Formula  Case  Functional  Remark  Result
protolytic elimination of HBr from SiBr<sub>4</sub> + HCOOH to form SiBr<sub>3</sub>OCHO in the gas phase  -  ωB97M-V//ωB97X-D3(BJ)  this method missed its lab check on activation energies; part of the path wasn't followed, so the barrier may be higher  activation enthalpy ΔH‡ at 298 K for the singlet pathway from isolated reactants 72.0 kJ mol⁻¹
gas-phase oxidative addition RhCp(CO) + H2O → RhHCp(OH)(CO)  -  PBE0-D3(BJ)//ωB97X-D3(BJ)  the same calculation in ωB97M-V missed its lab check on activation energies  activation enthalpy ΔH‡ at 298 K for the singlet pathway from isolated reactants 11.9 kJ mol⁻¹
gas-phase ligand exchange Pt(MeCp)(CH3)3 + SiH2Cl2 → PtH(MeCp)(CH3)2 + SiHCl2CH3  -  PBE0-D3(BJ)//ωB97X-D3(BJ)  not checked against measurements; part of the path wasn't followed, so the barrier may be higher  activation enthalpy ΔH‡ at 298 K for the singlet pathway from isolated reactants 129.3 kJ mol⁻¹
gas-phase reaction Hf(N(CH3)2)3Cp + SiH3NHSiH3 → Hf(N(SiH3)2)(N(CH3)2)2Cp + HN(CH3)2  second reactant: a molecular model of an imide bridge; surface modeled: silicon nitride  ωB97M-V//ωB97X-D3(BJ)  not checked against measurements  activation enthalpy ΔH‡ at 298 K for the singlet pathway from isolated reactants 8.4 kJ mol⁻¹
the gas-phase reaction Ge2H6 + HF → GeH3F + GeH4  -  ωB97M-V//PBE0-D3(BJ)  not checked against measurements; the barrier from the reactants' complex may be much higher  one-step enthalpic barrier at 298 K, measured from the isolated reactants 176.4 kJ mol⁻¹; Gibbs free energy of activation at 298 K and 1 bar (one step, relative to separated reactants) 211 kJ mol⁻¹; Gibbs free energy of activation at 500 K and 1 bar (one step, relative to separated reactants) 235 kJ mol⁻¹; Gibbs free energy of activation at 700 K and 1 bar (one step, relative to separated reactants) 259 kJ mol⁻¹
the gas-phase reaction InH2(NH2) → InH + NH3  -  ωB97M(2)//PBE0-D3(BJ)  not checked against measurements  ΔH‡_298K for a single step 217.6 kJ mol⁻¹
gas-phase reaction HfCpCl3 + Si(OOH)(OSiH3)3 → Hf(OOSi(OSiH3)3)CpCl2 + HCl  second reactant: a molecular model of a hydroperoxide; surface modeled: silica  r2SCAN-D4//ωB97X-D3(BJ)  not checked against measurements; the saddle lies below the separated products; another of the model's groups binds in the highest saddle, which may lie too low  activation enthalpy ΔH‡ at 298 K for the singlet pathway from isolated reactants -25.2 kJ mol⁻¹
gas-phase oxidative addition Pt(acac)2 + HCl → PtH(acac)2Cl  acac: acetylacetonate  ωB97M-V//ωB97X-D3(BJ)  this method missed its lab check on activation energies; a far lower saddle may exist  activation enthalpy ΔH‡ at 298 K for the singlet pathway from isolated reactants 281.8 kJ mol⁻¹